## PdPbCsF6 (space group Imma)
DFT-r2SCAN results
electron effective mass along [001]: 1.3 m0
conduction-band effective mass along a: 2.0 m0
b-axis electron effective mass: 26 m0

## PaSrTl2Br8 (space group P2/m)
r²SCAN+rVV10 results
b-axis electron effective mass: 4.0 m0
electron effective mass along [10−1]: 30 m0

## W4Ba11O23 (space group P1)
DFT-r2SCAN results
electron m* at 5° relative to the a axis: 2.1 m0
m_e* at 24° from the (010) plane normal: 5.0 m0
electron effective mass in a direction tilted 5 degrees from the perpendicular to the ab plane: 8.3 m0

## Sr2SnSbP (space group P21/m)
r²SCAN+rVV10 results
b-axis electron effective mass: 0.10 m0
m_e* at 2° from c: 0.30 m0
electron effective mass m* along a direction tilted 2° from the reciprocal axis a*: 0.87 m0

## ordered Mg0.125Zn0.875O (space group P3m1)
DFT-r2SCAN results
in-plane (ab) electron effective mass: 0.24 m0
electron effective mass along [001]: 0.24 m0

## ordered Cs0.5K0.5EuSb (space group P4mm)
r²SCAN+rVV10 results
in-plane (ab) electron effective mass: 0.78 m0
electron effective mass along [001]: 0.71 m0

## HgNa2K2As2 (space group R-3m)
r²SCAN+rVV10 results
in-plane (ab) electron effective mass: 0.30 m0
electron effective mass along [001]: 0.23 m0

## ScOCl (space group Pmmn)
r²SCAN+rVV10 results
b-axis electron effective mass: 0.86 m0
conduction-band effective mass along a: 3.2 m0